First-principles data

Within PBE+U, BaEuSi4 (Pnma) is found to have a formation energy from the elements of -0.37 eV per atom.
Within HSE06@PBE, a two-dimensional crystal of W₂Mo₂Se₃STe₄ (biaxially strained in plane by +1.5%) is found to have a computed VBM–CBM gap of 1.53 eV.
hexagonal B₂NP (P6̄m2) was studied in rev-vdW-DF2, where its elastic stiffness coefficient c44 equals 8.34 GPa and its ν (Hill average) equals 0.293.
Ni3GeSi2 (Pm) (+2% uniaxial strain along [001]) was studied in DFT (PBEsol), where its volume per atom equals 11.8 Å3/atom.
Within MACE-MPA-0 (machine-learned potential), HfCoNiSi2 (Cmme) is found to have an isotropic shear modulus μ (Hill approximation) of 85.72 GPa, an E_Hill of 220.5 GPa, a highest Gamma-point phonon wavenumber of the calculated cell of 477.1 1/cm and a ΔE vs. Cccm order of -1.681 meV atom⁻¹.
monoclinic GeSiCSn (Cm) ((001) biaxial strain, ε = +1.5%) was studied in DFT (PBE), where its density of states N(E) averaged over approximately E_F ± 0.2 eV equals 0.085 states/eV per atom, its strain energy equals 4.026 meV atom⁻¹ and its ⟨σ_∥⟩ (tension positive) equals 2.297 GPa.
Within MACE-MPA-0 (machine-learned potential), InGa3N3Sb (Pmm2) (+1.6% uniaxial strain along [100]) is found to have a strain energy of 1.502 meV atom⁻¹ and a σ_uniaxial (tensile > 0) of 1.844 GPa.
tetragonal Pb₂ZrHfO₆ (P4mm) was studied in DFT (PBE), where its computed VBM–CBM gap equals 2.25 eV.
CuPdNiGa (F-43m) was studied in DFT (PBE), where its density of states N(E) averaged over approximately E_F ± 0.2 eV equals 0.543 states/eV per atom and its average v_F equals 5.538 10⁵ m/s.
tetragonal ordered Zr₀.₂₅Ti₀.₇₅Se₂ (P4̄m2) ((100) biaxial strain, ε = -2%) was studied in DFT (PBEsol), where its volume per atom equals 21.6 Å3/atom.
rhombohedral InGaZnO₄ (R3m) was studied in PBE+D3(BJ), where its volume per atom equals 12.1 Å3/atom.
Measurements on CuCl (F-43m) find a density of 4.14 g/cm³ (nantokite, measured specific gravity) and a = 5.41 Å (cF8). Within DFT (PBE), zinc-blende CuCl (F4̄3m) is found to have a density of 4.128 g/cm³, an average nearest-neighbour interatomic distance of 2.347 Å, a unit cell dimension a of 5.421 Å and an avg. NN distance at the Cl site (4 neighbors) of 2.347 Å.
orthorhombic Sn₂SiGeO₈ (Immm) ((001) biaxial strain, ε = +2%) was studied in DFT (PBE), where its lowest zone-centre optic mode frequency (negative when imaginary) equals 105.7 1/cm.
cubic Al₂AsN (F4̄3m) was studied in DFT (PBEsol), where its volume per atom equals 16.3 Å3/atom.
Within r2SCAN meta-GGA, Zr3NbN4 (P4/mmm) is found to have a volume per atom of 11.7 Å3/atom.
Within vdW-DF-cx, cubic AgGa (Pm3̄m) is found to have a computed VBM–CBM gap of 0.00 eV.